Formula & System & Theory & Remark & Result \\
\hline
bare Ta(110) surface & ordered monolayer of the alcohol C10H5F17O (R-OH → RO* + ½ H2, R = 1H,1H,2H,2H-perfluorodecyl), 3.72 molecules per nm², 2 per cell & optB88-vdW on rev-vdW-DF2 geometries & this kind of calculation missed its lab check; such changes were mostly too negative; noisy by about 0.05 eV & ΔΦ -0.09 eV \\
SiH3 adsorbed on Si-terminated IrSi(011) (axes b < a < c) precovered with 5.1 F per nm² & 1.57 nm² cell & rev-vdW-DF2 & this method missed its lab check on clean surfaces & formation energy with SiH$_{4}$(g) and H$_{2}$(g) as reference states -1.60 eV \\
a-In–Ga–Zn–O with cation ratio In:Ga:Zn = 1:3:6 & Ga atom (bonded to 4 O; 3.59 Å from the defect) at an O vacancy (charge 0; the missing O was bonded to 4 Zn; nearest metals Zn at 1.6 Å, Zn at 1.8 Å, Zn at 1.8 Å, Zn at 2.9 Å and Zn at 3.1 Å) & HSE06 on r2SCAN geometries & such values missed their lab check; a learned potential made the glass & NQCC C_Q for Ga-71 17.2 MHz \\
initially bare InP(110), after adsorbing 12.2 I per nm² & reaction 1/2 I2(g) → I(surface), 1.47 nm² cell & HSE06//r2SCAN+rVV10 & r2SCAN+rVV10 missed its lab check on metals; a lower structure may exist; a rebuilt layer, which a real surface needn't reach & mean ΔE$_{rxn}$ from zero up to this coverage -0.65 eV; coverage-averaged reaction energy, 10.9 nm⁻² → this coverage -0.08 eV \\
gallium nitride & (V$_{\mathrm{N}}$–P$_{\mathrm{N}}$) defect complex, net spin 1 μB at charge +2 and 0 μB at charge +1 & HSE06 + one-dimensional multiphonon theory & one charge is never the lowest (negative U); other routes probably dominate; such values missed their lab check badly, and real capture can be far faster & electron capture cross-section σ$_{n}$ at 300 K via direct multiphonon emission, defect charge q = +2 before capture 6.3e-24 cm²; electron capture cross-section σ$_{n}$ at 450 K via direct multiphonon emission, defect charge q = +2 before capture 4e-22 cm²; electron capture coefficient C$_{n}$ at 300 K by direct multiphonon capture, initial charge state +2 1.6e-16 cm³/s; apparent activation energy for thermally activated electron capture, from σ$_{n}$(T) near 300 K, capture at charge +2 0.24 eV \\
reaction NH$_{3}$* + F* → NH$_{2}$* + HF* on Al-terminated D023-ZrAl$_{3}$(110) & - & harmonic transition-state theory on r2SCAN+rVV10//rev-vdW-DF2 & the same calculation in rev-vdW-DF2 missed its lab check on barriers; a lower minimum lies just before the saddle & log10 of the forward rate constant in s⁻¹ at 200 °C, per site at unit coverages -5.4; log10 of the forward rate constant in s⁻¹ at 300 °C, per site at unit coverages -2.3; log10 of the forward rate constant in s⁻¹ at 400 °C, per site at unit coverages -0.2 \\
single Ir-for-Mo substitution 1.2 Å deep in the Si-terminated (10$\bar{1}$1) slab of hexagonal MoSi$_{2}$ & - & rev-vdW-DF2 & this method missed its lab check on pure metals & formation energy of substitutional Ir on the Mo site (referenced to the elemental solids) -0.28 eV; solute segregation energy (zero at the corresponding site 4.6 Å deep, negative where this site is more stable) -0.91 eV \\
cassiterite (tin dioxide) & Ag$_{\mathrm{Sn}}$ defect, charge 0, spin 1/2, about C2h symmetry, nucleus: Sn with 6 O at 2.06 to 2.07 Å, 5.73 Å from the atom with the most spin, mean of 4 alike & HSE & - & net unpaired spin inside the atomic Voronoi polyhedron 0.000 electrons \\